Computed values

2H delafossite CuGaO2(10-10), 10.2 Å film by B3LYP+D4 => ionization potential (IP) 5.86 eV
Mg2ZnSi3N6(010) [Cm], 13.8 Å film by PW91 => ionization potential (IP) 4.56 eV
SnSe, sheet by PBE => ionization potential (IP) 4.11 eV
Pb2MgSeTe2(110) [I4mm], 6.3 Å film by HSE06@PBE => ionization potential (IP) 4.80 eV
In4GaP3As2(11-20) [R3m], 6.2 Å film by PBE+D3 => ionization potential (IP) 5.10 eV
BN, isolated sheet by r²SCAN+D4 => ionization potential (IP) 6.04 eV
ordered ZnS0.5Te0.5(11-20) [R3m], 4.0 Å film by PBEsol => ionization potential (IP) 5.73 eV
NaAg4Br5(100) [C2/m], 12.0 Å film by PBE => ionization potential (IP) 6.08 eV